Calculated properties

Crystal & Symmetry & Functional & Volume [Å³/atom] \\
\hline
BeCdGe$_2$As$_4$ & I$\bar{4}$ & HSE06 & 22.4 \\